First-principles data

When C8H20AuClN4O2 (space group C2/c, monoclinic) is calculated with r2SCAN+rVV10, the EFG Vzz (Au) is -99.9 ×10²¹ V/m², the Au-site field-gradient asymmetry parameter is 0.05, the magnitude of the Au quadrupole coupling constant is 1322 MHz and the highest NQR transition frequency for Au is 661 MHz.
When amorphous Al0.9B0.1O1.5 on 4H-SiC is calculated with r2SCAN (remark: a learned potential made the glass), the density ρ of the insulating film is 2.873 g/cm³ and the electronic dielectric constant of the gate insulator is 2.635.
When W2FePt (space group P4/mmm, tetragonal) is calculated with r2SCAN, the W-site field-gradient asymmetry parameter is 0.08, the EFG Vzz (Pt) is -19.1 ×10²¹ V/m² and the Pt-site field-gradient asymmetry parameter is 0.00.
When Co4NiIr3 (space group C2/m, monoclinic) is calculated with r2SCAN+SOC, the orbital moment of Ni with magnetisation in the [1 0 0.61] direction is 0.012 μ_B and the orbital moment of Ni with magnetisation in the [−0.12 0 1] direction is 0.036 μ_B.
When Na3AuO2 (space group P42/mnm, tetragonal) is calculated with r2SCAN+SOC (remark: The holes are so heavy that they may hop rather than move in bands, which the calculation assumes), the thermopower of the undoped material at 900 K assuming DOS-proportional scattering is -1110 uV/K.
When the 197Au Mössbauer spectrum of La2AuGa2 (space group C2/m, monoclinic) is calculated with r2SCAN, the nuclear quadrupole splitting of Au is 3.41 mm/s, the EFG Vzz (Au) is 31.7 ×10²¹ V/m² and the Au-site field-gradient asymmetry parameter is 0.30.
We ran r2SCAN+SOC on electrons in IrSe2 (space group Pnma) (remark: The undoped crystal's own electrons and holes change the coefficient by 10 μV/K or more up to 10²¹ per cm³ at 300 K, up to 10²¹ at 600 K and up to 10²¹ at 900 K, and the second set's often at heavier doping and lower temperature too. Those values, of which some even have their sign reversed, hang on the overlap, and on giving electrons and holes the same relaxation time. r2SCAN can close a real gap) and found that its absolute Seebeck coefficient S(T = 300 K) at doping level N = 1e+21 cm⁻³ is -16 uV/K.
We ran r2SCAN on AgMn2S4 (space group Fd-3m, cubic) and found that its A^U is 2.2.